First-principles data

When trigonal ordered Cs$_{0.5}$Rb$_{0.5}$Se$_{0.5}$S$_{0.5}$ (space group P3m1) is calculated with r2SCAN+rVV10, the occupation n_5p per Cs atom is 6.0, the cesium 5p band centre (filled states only, valence band top at zero) is -8.48 eV, the occupation n_4p per Rb atom is 6.0, the rubidium 4p band centre (filled states only, valence band top at zero) is -10.85 eV, the occupation n_4p per Se atom is 4.8 and the selenium 4p band centre (filled states only, valence band top at zero) is -1.67 eV. We ran r2SCAN on monoclinic Sr$_2$InTaO$_6$ (space group P2$_1$/c) and found that its occupation n_2p per O atom is 5.1 and its oxygen 2p band centre (filled states only, valence band top at zero) is -1.64 eV. We ran r2SCAN on Ac2Hg3O6 (space group C2/m) and found that its occupation n_5d per Hg atom is 9.6, its mercury 5d band centre (filled states only, valence band top at zero) is -6.16 eV, its occupation n_6d per Ac atom is 1.1, its actinium 6d band centre (filled states only, valence band top at zero) is -2.28 eV, its occupation n_5f per Ac atom is 0.5 and its actinium 5f band centre (filled states only, valence band top at zero) is -1.75 eV. When tetragonal Nb$_5$W$_2$ (space group I4/mmm) is calculated with r2SCAN, the occupation n_4d per Nb atom is 4.3, the DOS-weighted average of E − E$_F$ over occupied Nb 4d states is -1.76 eV, the occupation n_5d per W atom is 4.9 and the DOS-weighted average of E − E$_F$ over occupied W 5d states is -2.31 eV. When FeAuF6 (space group R-3) is calculated with r2SCAN+U, the occupation n_3d per Fe atom is 5.5, the iron 3d band centre (filled states only, valence band top at zero) is -5.93 eV, the occupation n_5d per Au atom is 8.7, the gold 5d band centre (filled states only, valence band top at zero) is -3.33 eV, the occupation n_2p per F atom is 5.6 and the fluorine 2p band centre (filled states only, valence band top at zero) is -3.36 eV. We ran r2SCAN on trigonal YScCSe (space group P-3m1) and found that its occupation n_4d per Y atom is 1.9, its occupation n_3d per Sc atom is 1.7, its occupation n_2p per C atom is 3.5, its DOS-weighted average of E − E$_F$ over occupied C 2p states is -1.52 eV, its occupation n_4p per Se atom is 4.7 and its DOS-weighted average of E − E$_F$ over occupied Se 4p states is -3.41 eV. We ran r2SCAN on tetragonal CsMn$_2$P$_2$ (space group I4/mmm) and found that its occupation n_5p per Cs atom is 6.0, its DOS-weighted average of E − E$_F$ over occupied Cs 5p states is -9.22 eV, its occupation n_3d per Mn atom is 5.6, its DOS-weighted average of E − E$_F$ over occupied Mn 3d states is -2.94 eV, its occupation n_3p per P atom is 4.3 and its DOS-weighted average of E − E$_F$ over occupied P 3p states is -2.89 eV. When Cu6TiGeSe8 (space group F-43m) is calculated with r2SCAN, the occupation n_3d per Cu atom is 9.7, the DOS-weighted average of E − E$_F$ over occupied Cu 3d states is -2.19 eV, the occupation n_3d per Ti atom is 2.6, the DOS-weighted average of E − E$_F$ over occupied Ti 3d states is -2.23 eV, the occupation n_4s per Ge atom is 1.4 and the DOS-weighted average of E − E$_F$ over occupied Ge 4s states is -9.66 eV. We ran r2SCAN on BaSrCu4Si2 (space group P-6m2) and found that its occupation n_5p per Ba atom is 6.0, its DOS-weighted average of E − E$_F$ over occupied Ba 5p states is -14.26 eV, its occupation n_3d per Cu atom is 9.8, its DOS-weighted average of E − E$_F$ over occupied Cu 3d states is -3.65 eV, its occupation n_3p per Si atom is 3.9 and its DOS-weighted average of E − E$_F$ over occupied Si 3p states is -3.21 eV. We ran r2SCAN on tetragonal BaMgAgSn$_2$ (space group I-4m2) and found that its occupation n_5p per Ba atom is 6.0, its DOS-weighted average of E − E$_F$ over occupied Ba 5p states is -13.82 eV, its occupation n_4d per Ag atom is 9.8, its DOS-weighted average of E − E$_F$ over occupied Ag 4d states is -4.82 eV, its occupation n_5s per Sn atom is 1.6 and its DOS-weighted average of E − E$_F$ over occupied Sn 5s states is -7.39 eV. We ran r2SCAN+rVV10 on RhTe6Cl3 (space group R-3c) and found that its occupation n_3p per Cl atom is 5.5 and its chlorine 3p band centre (filled states only, valence band top at zero) is -2.70 eV. We ran r2SCAN on monoclinic Sr$_3$Al$_2$Ge$_2$ (space group C2/m) and found that its occupation n_3p per Al atom is 2.6, its DOS-weighted average of E − E$_F$ over occupied Al 3p states is -2.18 eV, its occupation n_4s per Ge atom is 1.6, its DOS-weighted average of E − E$_F$ over occupied Ge 4s states is -8.08 eV, its occupation n_4p per Ge atom is 3.6 and its DOS-weighted average of E − E$_F$ over occupied Ge 4p states is -1.82 eV. When monoclinic Hg$_3$PaTe$_2$Cl$_6$ (space group P2$_1$/c) is calculated with r2SCAN+rVV10, the occupation n_5d per Hg atom is 9.9, the mercury 5d band centre (filled states only, valence band top at zero) is -7.82 eV, the occupation n_6d per Pa atom is 2.2, the occupation n_5f per Pa atom is 1.8, the protactinium 5f band centre (filled states only, valence band top at zero) is -1.57 eV and the occupation n_5s per Te atom is 1.9. When ScSeS (space group P21) is calculated with r2SCAN, the occupation n_3d per Sc atom is 1.6, the occupation n_4p per Se atom is 4.4, the DOS-weighted average of E − E$_F$ over occupied Se 4p states is -3.15 eV, the occupation n_3p per S atom is 4.8 and the DOS-weighted average of E − E$_F$ over occupied S 3p states is -2.95 eV. We ran r2SCAN on monoclinic Ba$_3$IrIn$_2$ (space group C2/c) and found that its occupation n_5p per Ba atom is 6.0, its DOS-weighted average of E − E$_F$ over occupied Ba 5p states is -14.12 eV, its occupation n_5d per Ir atom is 8.5, its DOS-weighted average of E − E$_F$ over occupied Ir 5d states is -1.98 eV, its occupation n_5s per In atom is 1.4 and its DOS-weighted average of E − E$_F$ over occupied In 5s states is -5.53 eV. We ran r2SCAN on orthorhombic Co$_3$Pt$_{13}$ (space group Amm2) and found that its occupation n_3d per Co atom is 7.5, its DOS-weighted average of E − E$_F$ over occupied Co 3d states is -3.04 eV, its occupation n_5d per Pt atom is 9.0 and its DOS-weighted average of E − E$_F$ over occupied Pt 5d states is -3.50 eV. When monoclinic Co$_5$Rh (space group C2/m) is calculated with r2SCAN, the occupation n_3d per Co atom is 7.7, the DOS-weighted average of E − E$_F$ over occupied Co 3d states is -3.29 eV, the occupation n_4d per Rh atom is 8.4 and the DOS-weighted average of E − E$_F$ over occupied Rh 4d states is -3.26 eV. When orthorhombic NaGaCl$_2$F$_2$ (space group Cmcm) is calculated with r2SCAN, the occupation n_2p per F atom is 5.6 and the fluorine 2p band centre (filled states only, valence band top at zero) is -2.98 eV. When rhombohedral CrSe$_2$ (space group R3m) is calculated with r2SCAN+rVV10, the occupation n_3d per Cr atom is 5.0, the chromium 3d band centre (filled states only, valence band top at zero) is -2.03 eV, the occupation n_4p per Se atom is 4.3 and the selenium 4p band centre (filled states only, valence band top at zero) is -2.84 eV. When monoclinic FeP$_4$ (space group C2/c) is calculated with r2SCAN, the occupation n_3d per Fe atom is 7.1, the iron 3d band centre (filled states only, valence band top at zero) is -1.67 eV, the occupation n_3p per P atom is 3.4 and the phosphorus 3p band centre (filled states only, valence band top at zero) is -4.65 eV. We ran r2SCAN on tetragonal CuAu$_6$Al (space group I4/mmm) and found that its occupation n_3d per Cu atom is 9.8, its DOS-weighted average of E − E$_F$ over occupied Cu 3d states is -2.84 eV, its occupation n_5d per Au atom is 9.7, its DOS-weighted average of E − E$_F$ over occupied Au 5d states is -4.73 eV, its occupation n_3p per Al atom is 2.6 and its DOS-weighted average of E − E$_F$ over occupied Al 3p states is -4.73 eV. We ran r2SCAN on orthorhombic NbRhZn$_2$ (space group Pmmn) and found that its occupation n_4d per Nb atom is 4.6, its DOS-weighted average of E − E$_F$ over occupied Nb 4d states is -2.69 eV, its occupation n_4d per Rh atom is 8.4, its DOS-weighted average of E − E$_F$ over occupied Rh 4d states is -3.38 eV, its occupation n_3d per Zn atom is 9.9 and its DOS-weighted average of E − E$_F$ over occupied Zn 3d states is -7.73 eV. We ran r2SCAN+rVV10 on monoclinic RbLiHgBr$_4$ (space group P2$_1$/m) and found that its occupation n_4p per Rb atom is 6.0, its rubidium 4p band centre (filled states only, valence band top at zero) is -9.40 eV, its occupation n_5d per Hg atom is 10, its mercury 5d band centre (filled states only, valence band top at zero) is -5.63 eV, its occupation n_4p per Br atom is 5.6 and its bromine 4p band centre (filled states only, valence band top at zero) is -1.32 eV. When tetragonal Ba$_2$Mg$_4$Sn$_3$Sb (space group P-4m2) is calculated with r2SCAN, the occupation n_5p per Ba atom is 6.0, the DOS-weighted average of E − E$_F$ over occupied Ba 5p states is -14.12 eV, the occupation n_5s per Sn atom is 1.7, the DOS-weighted average of E − E$_F$ over occupied Sn 5s states is -7.22 eV, the occupation n_5p per Sn atom is 4.2 and the DOS-weighted average of E − E$_F$ over occupied Sn 5p states is -1.87 eV. When tetragonal Y$_2$AlSnC (space group P4/mmm) is calculated with r2SCAN, the occupation n_4d per Y atom is 2.1, the DOS-weighted average of E − E$_F$ over occupied Y 4d states is -3.03 eV, the occupation n_3p per Al atom is 1.8, the occupation n_5s per Sn atom is 1.3, the DOS-weighted average of E − E$_F$ over occupied Sn 5s states is -7.92 eV and the occupation n_5p per Sn atom is 3.0. When bixbyite-type Tb$_2$O$_3$ is calculated with r2SCAN, the occupation n_5d per Tb atom is 1.2, the terbium 5d band centre (filled states only, valence band top at zero) is -1.92 eV, the occupation n_2p per O atom is 4.9 and the oxygen 2p band centre (filled states only, valence band top at zero) is -1.33 eV. We ran r2SCAN on orthorhombic CaLaRh$_2$Ga$_4$ (space group Amm2) and found that its occupation n_5d per La atom is 2.2, its DOS-weighted average of E − E$_F$ over occupied La 5d states is -2.77 eV, its occupation n_4f per La atom is 0.2, its DOS-weighted average of E − E$_F$ over occupied La 4f states is -1.76 eV, its occupation n_4d per Rh atom is 8.4 and its DOS-weighted average of E − E$_F$ over occupied Rh 4d states is -2.61 eV. We ran r2SCAN on rhombohedral SnP$_3$ (space group R-3m) and found that its occupation n_5s per Sn atom is 1.6, its DOS-weighted average of E − E$_F$ over occupied Sn 5s states is -7.16 eV, its occupation n_5p per Sn atom is 2.1, its DOS-weighted average of E − E$_F$ over occupied Sn 5p states is -4.63 eV, its occupation n_3p per P atom is 3.4 and its DOS-weighted average of E − E$_F$ over occupied P 3p states is -4.53 eV. We ran r2SCAN+rVV10 on monoclinic C$_{13}$H$_{14}$O$_5$ (space group P2$_1$) and found that its occupation n_2p per C atom is 2.7, its carbon 2p band centre (filled states only, valence band top at zero) is -4.71 eV, its occupation n_1s per H atom is 0.7, its hydrogen 1s band centre (filled states only, valence band top at zero) is -5.06 eV, its occupation n_2p per O atom is 4.5 and its oxygen 2p band centre (filled states only, valence band top at zero) is -3.66 eV. When LiSrCoF6 (space group P21/c) is calculated with r2SCAN+U, the occupation n_3d per Co atom is 6.6, the cobalt 3d band centre (filled states only, valence band top at zero) is -4.20 eV, the occupation n_2p per F atom is 5.7 and the fluorine 2p band centre (filled states only, valence band top at zero) is -1.97 eV. When Sc5Cu2Bi (space group I4/mcm) is calculated with r2SCAN, the occupation n_3d per Sc atom is 1.9, the DOS-weighted average of E − E$_F$ over occupied Sc 3d states is -1.34 eV, the occupation n_3d per Cu atom is 9.6, the DOS-weighted average of E − E$_F$ over occupied Cu 3d states is -3.35 eV, the occupation n_6s per Bi atom is 1.7 and the DOS-weighted average of E − E$_F$ over occupied Bi 6s states is -11.59 eV. When CsCuNiF5 (space group Imma) is calculated with r2SCAN+U, the occupation n_2p per F atom is 5.7 and the fluorine 2p band centre (filled states only, valence band top at zero) is -3.01 eV.